Calculated properties

amorphous Ga-Zn oxide (Ga:Zn = 2:1), O atom (bonded to 3 Ga; 3.89 Å from the defect) at interstitial H (charge +1; as a hydroxyl; nearest metals Zn at 2.3 Å, Ga at 2.4 Å, Zn at 2.8 Å, Ga at 3.0 Å and Ga at 3.1 Å) by LAK on r²SCAN geometries (remark: such values missed their lab check; a learned potential made the glass) → ¹⁷O C_Q 6.31 MHz
tetragonal (P42/nmc) Hf<sub>0.5</sub>Zr<sub>0.5</sub>O<sub>2</sub> co-doped with 6.25 at.% La and 6.25 at.% P (cation basis), zero external stress, random alloy modelled by one Hf<sub>14</sub>Zr<sub>14</sub>La<sub>2</sub>P<sub>2</sub>O<sub>64</sub> SQS by LDA (remark: the same calculation in r2SCAN+rVV10 missed its lab check; the polar phase is strongly distorted; a more distorted form of the stress-free polar phase is lower; the tetragonal cell is distorted, and is tetragonal only on average) → relative energy with respect to the ferroelectric Pca2_1 phase -122.9 meV per formula unit
second transition state of Y-O bond rupture in the wet etching of Y<sub>2</sub>O<sub>3</sub> by aqueous HF<sub>2</sub>⁻ (cluster model Y(OH)F(H<sub>2</sub>O)-OY(OH)<sub>2</sub>(H<sub>2</sub>O)), 3 further explicit waters, etchant at 1 mol/L, a path on which the metal first binds the new group; at this point: Y-F forms by ωB97M-V/SMD//B3LYP-D4 → Wiberg bond index of the forming Y–F bond 0.10
single-layer MoS<sub>2</sub> with 1 of every 16 top-layer S atoms removed, etch step ClF3(g) → ClF2 (near the surface, with no covalent bond to it) + F (on 3 Mo), where the ClF2 is held as an anion (ClF3 breaking its Cl-F bond), simulation cell of 1.40 nm² by RPBE//r²SCAN+rVV10 (remark: not checked against measurements) → reactant adsorption energy (negative if bound) 0.04 eV, E<sub>rxn</sub> (product minus isolated reactants) -2.85 eV
OH-terminated α-cristobalite SiO<sub>2</sub>(101) with 4.9 single Si-OH groups per nm², band of the O-H stretch of OH bonded to Si (one mode per cell) at the reacting site after the step O-HfCl3* + glycol → O-HfCl2(OCH2CH2OH)* + HCl (earlier: HfCl4 binds at O-H and loses Cl as HCl), in-plane cell area of 1.6 nm² by rev-vdW-DF2 (remark: the product may have lower forms) → ⟨d⟩ of the stretching bonds 0.973 Å
amorphous 1:2:1 indium-gallium-zinc oxide, Ga atom (with a share of the trapped electrons; neighbours O at 1.84, 1.85 and 2.04 Å; nearest metal In at 2.71 Å; 2.52 Å from the defect) at interstitial H (charge -1; as a hydroxyl; nearest metals Ga at 2.4 Å, Ga at 2.5 Å, In at 3.1 Å, Ga at 3.3 Å and Ga at 3.3 Å) by r²SCAN ΔSCF (remark: not checked against measurements; a learned potential made the glass; metals trap two of the electrons, and in HSE06 such forms are almost never as stable as charge +1; includes a lasting rearrangement of the glass; without the cell's charged background, about 0.2 eV higher per unit of positive charge) → Ga 2p binding energy relative to the average for gallium in the defect-free film -0.47 eV
cubic Ir (space group #225), solute element Mn at the (111)-oriented free surface, Mn substituting for an edge Ir atom of the close-packed B-type step (triangular microfacet) on unreconstructed vicinal (332), terrace width 12.5 Å, one Mn per 8.1 Å of step by RPBE on rescaled PBEsol geometries → Mn magnetic moment 3.7 Bohr magnetons
cubic Dy<sub>2</sub>O<sub>3</sub>, P on the O site by HSE06 → shortest P–O bond length, q = +7 1.53 Å, off-center distance of the P dopant, charge state +7 1.95 Å
clean Ta(110), ordered monolayer of the thiol C11H24S (R-SH → RS* + ½ H2, R = undecyl) by BEEF-vdW on rev-vdW-DF2 geometries (remark: not checked against measurements; a small difference, which magnifies errors) → grafting energy per additional molecule between grafting densities of 3.72 and 4.35 nm⁻² (negative = favourable) -3.2 eV, grafting energy per additional molecule between grafting densities of 4.35 and 5.21 nm⁻² (negative = favourable) -1.0 eV
Cu(100) slab, initially bare, with F surface coverage of 23.7 atoms per square nanometre, removal of one surface atom as Cu(g), surface area of 1.01 nm² per cell by rev-vdW-DF2//r²SCAN+rVV10 (remark: not checked against measurements; a rebuilt layer, which a real surface needn't reach; an upper bound) → ΔE<sub>removal</sub> at the most favorable site found, with any ligands drawn from the surface 3.76 eV
F occupying the oxygen site in a-InGaZnO<sub>4</sub> cooled from the melt at 270 K/ps, oxygen site, nearest neighbors in the defect-free cell: Ga 1.84 Å, Zn 2.05 Å, In 2.14 Å, Zn 2.18 Å by DD-PBE0 (remark: a learned potential made the glass; not checked against measurements; one site in one model) → Fermi level, counted upwards from the conduction band minimum, at which the ion takes two electrons and parts into a neutral O vacancy and a distant ion (charge +1) -0.04 eV
encounter complex of WBr₅ and CH₃CH(CH₃)OH in the gas-phase protolysis yielding W(CH₃CH(CH₃)O)Br₄ and HBr, doublet by r²SCAN-D4//ωB97X-D3(BJ) (remark: not checked against measurements; strong spin-orbit coupling is left out) → enthalpy relative to the separated reactants at 298 K -78.7 kJ mol⁻¹
*SiH<sub>2</sub>N(CH<sub>3</sub>)<sub>2</sub> → *SiHN(CH<sub>3</sub>)<sub>2</sub> + *H on the Si/Ti-terminated Ti<sub>5</sub>Si<sub>3</sub>(0001) facet by r²SCAN+rVV10//rev-vdW-DF2 (remark: not checked against measurements; run without spin, with rev-vdW-DF2's change with spin added; the program warned about an electronic state) → ΔE<sub>rxn</sub> (species adsorbed separately) -0.76 eV
tetragonal HfSiO<sub>4</sub> (space group #141), vacancy-F pair (V<sub>Si</sub>–F<sub>O</sub>), net charge -3 e by r2SCAN → QTAIM charge of a single O atom 2.0 Å away from the defect centre -1.16 e, 2-atom average of the O net atomic charge (Bader) at 2.2 Å from the defect center -1.17 e, QTAIM charge of a single Hf atom 2.4 Å away from the defect centre 2.72 e, QTAIM charge of a single Hf atom 2.8 Å away from the defect centre 2.73 e, 2-atom average of the O net atomic charge (Bader) at 3.0 Å from the defect center -1.48 e, 2-atom average of the O net atomic charge (Bader) at 3.1 Å from the defect center -1.48 e
Re (space group P63/mmc), interstitial C, under 1 bar each of CH4 and H2, if no compound forms by RPBE on rescaled r²SCAN geometries (remark: the same calculation in r2SCAN missed its lab check on heats of solution) → log10 of the carbon solubility (atoms per host atom) at 100 °C -11.9, log10 of the carbon solubility (atoms per host atom) at 400 °C -4.4
a free-standing (111) film of 6 cation layers cut from polar orthorhombic (Pca21) Hf0.5Zr0.5O2, polar axis c, Hf and Zr in alternate planes, 1×2 cell, with 2 × (OH⁻ added on the positive face and H⁺ added on the negative face), doped with 2 Y for Hf and 1 O vacancy per 91 Å² cell, dopants in the outermost cation layer at the polarization's negative face by one-shot HSE06 on r²SCAN+rVV10 orbitals and geometries (remark: the same calculation in r2SCAN+rVV10 missed its lab check; includes a lasting rearrangement of the host) → dopant segregation energy E<sub>seg</sub> referenced to the film's middle layers (negative when segregation is favoured) -1.302 eV per Y
non-crystalline SiC hydrogenated to 42 at.% H (cell formula Si<sub>40</sub>C<sub>44</sub>H<sub>60</sub>), reaction Si-H + H2S → Si-SH + H2 of one molecule with one Si-H bond, for one typical Si–H bond of length 1.49 Å, with Si bound to 2 H and 2 C and the departing H bound to 1 Si by r²SCAN+rVV10 (remark: this method missed its lab check on reaction energies; the glass is a bond-switching model) → Δ<sub>r</sub>G at 25 °C and gas partial pressures of 1 bar each, with the by-product released as a gas 0.30 eV, Δ<sub>r</sub>G at 400 °C and gas partial pressures of 1 bar each, with the by-product released as a gas 0.42 eV, Δ<sub>r</sub>G at 900 °C and gas partial pressures of 1 bar each, with the by-product released as a gas 0.53 eV
AlN(0001) slab with a mixed top termination of 75% Al–OH and 25% Al–H<sub>2</sub>O, O atom (in C2H3O2; bonded to C, and to Al of the surface) of reacted acetic acid (split into C2H3O2 (on Al) and H (on O)), 1.00 nm⁻² coverage by HSE06 ΔSCF on r²SCAN+rVV10 geometries (remark: not checked against measurements; the slab has an unscreened polarization field; the surface is metastable, as it has a lower form; other products may be lower) → O 1s BE shift (reference: O attached to C in AcOH vapor) -0.92 eV
amorphous In-Ga-Zn oxide (In:Ga:Zn = 4:2:3), In atom (bonded to 5 O; to 6 O without the defect; 2.45 Å from the defect) at an O vacancy with one H 2.2 Å away (charge -1; as H on metal; the missing O was bonded to 1 In, 1 Ga and 2 Zn; the metals nearest to the vacant site are Zn at 1.4 Å, Ga at 1.5 Å, Zn at 2.0 Å, In at 2.4 Å and Zn at 3.4 Å) by HSE06 on r²SCAN geometries (remark: such values missed their lab check, which had only other elements; a learned potential made the glass; it may ionize in a larger cell; metals trap two of the electrons, and in HSE06 such forms are almost never as stable as charge +1; the sign means little, as η is near 1) → QCC C_Q for In-115 286 MHz
the reaction Ti(C6H6)2(g) + SiCl4(g) + 2 H2(g) → TiSi(s) + 2 C6H6(g) + 4 HCl(g) by RPBE//rev-vdW-DF2 (remark: this method missed its lab check, putting depositions too far uphill) → electronic energy change of the reaction, ΔE 0.81 eV, free energy of reaction, ΔG<sub>r</sub>, at 200 °C and a partial pressure of 1 bar for each gas -0.60 eV, free energy of reaction, ΔG<sub>r</sub>, at 300 °C and a partial pressure of 1 bar for each gas -0.90 eV, free energy of reaction, ΔG<sub>r</sub>, at 400 °C and a partial pressure of 1 bar for each gas -1.19 eV
lone Ru adatom at an A step (square microfacet) of Ru(0001), with Sb at every third step-edge site by PBEsol (remark: the same calculation in r2SCAN+rVV10 missed its lab check on barriers; the adatom is metastable, as it's lower once it enters or rearranges the surface; functionals disagree on its spin; the added element's arrangement is assumed) → exchange barrier for interlayer transport down the step, measured from the upper-edge site 0.438 eV, Ehrlich–Schwöbel barrier via atomic exchange (saddle-point energy at the step minus that on the terrace) -0.006 eV
H<sub>2</sub>O* dissociation to OH* + H* on O/Rh(211) with 7.5 O atoms/nm², in-plane cell area 1.07 nm² by RPBE//rev-vdW-DF2 → reaction barrier measured from the adsorbed reactant 1.42 eV, reverse barrier referenced to the products adsorbed separately 1.11 eV, transition-state level on the energy profile, with the gas-phase reactant as zero 1.30 eV, transition-state energy relative to that on the clean surface, both referenced to the gas phase 0.66 eV
short-circuited ZrN(111)/ZrO<sub>2</sub>(001)/ZrN(111) capacitor with a polar Pca2_1 film and N-terminated electrodes, 8 cation planes thick, rock-salt ZrN strained to fit the film, single domain, polarization counted from cubic fluorite by PBEsol on r²SCAN+rVV10 geometries (remark: the same calculation in r2SCAN+rVV10 missed its lab check; the electrode is strained by up to 6.2%; an electrode reconstructed; an interface reacted; includes any change in the interface's bonding) → n-type SBH difference between polarization states (away from minus toward the electrode) 0.58 eV
thermal ALD of CuAl on Al/Cu-terminated η2-CuAl(001) (axes b < c < a) from Cu(dmap)2, then AlH(CH3)2, doses: 10 Pa for 2 s then 100 Pa for 10 s, with 5 s purges, dmap: 1-dimethylamino-2-propoxide by a mean-field microkinetic model on RPBE//rev-vdW-DF2 (worse than guessing on published processes) (remark: this model missed its lab check; growth from the precursor alone may be false; the precursor already loosens a ligand as it lands; the model has no sink for the precursor's carbon, so any that stays limits growth; saturation is unsure, as dense layers rebuild the surface; the cycles deposit an excess of the co-reactant's metal, off the film's composition, with solid Al4C3 favoured; the co-reactant alone keeps depositing its own metal) → net Al gain per ALD cycle at a substrate temperature of 200 °C 7200 atoms/nm², net Cu gain per ALD cycle at a substrate temperature of 200 °C 4.3 atoms/nm²
single Sn adatom on clean GaN(10-10) by transition-state theory on rev-vdW-DF2 with r²SCAN+rVV10's prefactor (remark: the same calculation in r2SCAN+rVV10 missed its lab check on barriers; assumes that the spin changes freely along the path) → single-path hopping rate in the second most favourable direction at 25 °C 8.5e-13 s⁻¹, single-path hopping rate in the second most favourable direction at 100 °C 7.2e-08 s⁻¹, single-path hopping rate in the second most favourable direction at 250 °C 0.030 s⁻¹, single-path hopping rate in the second most favourable direction at 400 °C 39 s⁻¹
amorphous In-Zn oxide (In:Zn = 1:5), Zn atom (bonded to 4 O; 3.08 Å from the defect) at interstitial H (charge -1; as H on metal; nearest metals Zn at 1.7 Å, Zn at 1.7 Å, Zn at 1.9 Å, Zn at 3.1 Å and Zn at 3.2 Å) by HSE06 on r²SCAN geometries (remark: such values missed their lab check; a learned potential made the glass; usually not the lowest form at this charge; the sign means little, as η is near 1) → ⁶⁷Zn quadrupolar coupling constant C_Q 13.9 MHz
homogeneous gas reaction in which Ti(CH<sub>3</sub>)<sub>3</sub>Br and Al(CH<sub>3</sub>)<sub>3</sub> swap ligands to yield Ti(CH<sub>3</sub>)<sub>4</sub> and Al(CH<sub>3</sub>)<sub>2</sub>Br by ωB97X-D3(BJ) → entropy of reaction at 298 K and 1 bar -1.1 J/(mol K), ZPE contribution to the enthalpy of reaction -2.6 kJ mol⁻¹
Ga-doped wurtzite CdS (P6₃mc) with Ga on 2.78% of the Cd sites (5.5×10²⁰ cm⁻³), periodic dopant array, charge state q = 0, cell fixed to the undoped r2SCAN+rVV10 lattice, no SOC by TASK on r²SCAN geometries (remark: not checked against measurements) → number of conduction-band electrons per donor 1
reaction Al(C2H5)3(g) + NiCp(NO)(g) → NiAl(s) + 5 C2H4(g) + CO(g) + 1/2 N2(g) by ωB97M-V with measured sublimation enthalpies and rev-vdW-DF2's formation energy of the solid (remark: this method missed its lab check) → reaction enthalpy at 298 K -1.70 eV
Pr-doped polar orthorhombic HfO<sub>2</sub> (Pca2₁) with Pr on 12.5% of cation sites and charge-compensating vacancies on 3.12% of O sites, no applied stress, one quasirandom Hf<sub>28</sub>Pr<sub>4</sub>O<sub>62</sub> supercell, single-domain homogeneous reversal, Pbcm-mediated, O crossing from one side of the cation planes to the other by r²SCAN+rVV10 (remark: the polar phase is strongly distorted; includes an atom's hop to another site) → mean anion displacement between the two polarization states, relative to the cations 0.826 Å, effective anion charge averaged over the switching path -2.00 e
wurtzite ZnO (space group P63mc), Cu on Zn's site next to Ga on Zn's site, charge +1, spin 1/2, about C1 symmetry, nucleus: O with 4 Zn at 1.97 to 1.98 Å, 4.97 Å from the atom with the most spin by HSE06 → ¹⁷O principal hyperfine coupling constant (smallest in magnitude) -0.69 MHz, oxygen-17 hyperfine interaction tensor eigenvalue with the middle absolute value -0.70 MHz, largest-magnitude principal value of the ¹⁷O hyperfine tensor -2.41 MHz, A<sub>iso</sub>^core(¹⁷O) 0.41 MHz
amorphous In-Ga-Zn oxide (In:Ga:Zn = 1:4:1), O atom (bonded to 1 In, 1 Ga and 1 Zn; 2.86 Å from the defect) at an O vacancy holding one H (charge +1; as H on metal; the missing O was bonded to 1 In and 2 Ga; nearest metals Ga at 2.0 Å, In at 2.1 Å, Ga at 2.2 Å, Ga at 3.1 Å and In at 3.6 Å) by HSE06 on r²SCAN geometries (remark: such values missed their lab check; a learned potential made the glass) → ¹⁷O C_Q 5.21 MHz